DFT results

| Formula | Symmetry | Case | Theory | Remark | Result |
|---|---|---|---|---|---|
| In4GaAs5 | Imm2 | - | r2SCAN | - | longest As bond length in the first coordination shell 2.649 angstrom |
| tetragonal CuInSn | #131 | - | vdW-DF3-opt1 | doubtful: it includes the strain energy of another functional's geometry | formation energy from the elements -0.01 eV per atom |
| cubic MgPdCuGa | #216 | on the lattice of MgPdCuSi | HSE06 | - | density of electronic states g(E) within roughly 0.2 eV on either side of the Fermi level 0.236 states/eV per atom; avg. Fermi velocity vF 13.57 10⁵ m/s |
| trigonal CdZn7Te8 | #156 | - | r2SCAN+D3(BJ) | - | electron effective mass m* 0.12 m₀ |
| triclinic RbSnScF6 | #1 | - | PET-MAD-S 1.6 (machine-learned potential) | doubtful | volume per atom 17.0 Å³ per atom |
| orthorhombic Cs4Au2SbAs | #38 | - | PET-OMat-S (machine-learned potential) | - | bulk modulus B 14 GPa |
| orthorhombic YGaAl3N5 | #44 | +1.5% biaxial strain in the (100) plane | r2SCAN | - | εs 10.5 |
| hexagonal TaS | #194 | - | BLYP | - | density of electronic states g(E) within roughly 0.2 eV on either side of the Fermi level 0.660 states/eV per atom; avg. Fermi velocity vF 5.752 10⁵ m/s |